Within r2SCAN+rVV10, a zero-bias junction of w-Zn0.67Mg0.33O(0001) with N-terminated HfN(111) on both sides (8 cation layers thick, ordered alloy with zigzag minority-cation chains, rock-salt HfN strained to match the film, abrupt single-domain model, interface with the polarization pointing toward it) (remark: not checked against measurements; an electrode reconstructed) is found to have an areal density of contacts from the film's Zn to the electrode's Hf of 22.0 per nm², a shortest length of contacts from the film's Zn to the electrode's Hf of 3.47 Å, a mean length of contacts from the film's Zn to the electrode's Hf of 3.48 Å, an areal density of contacts from the film's Mg to the electrode's Hf of 11.0 per nm², a shortest length of contacts from the film's Mg to the electrode's Hf of 3.53 Å and a mean length of contacts from the film's Mg to the electrode's Hf of 3.53 Å.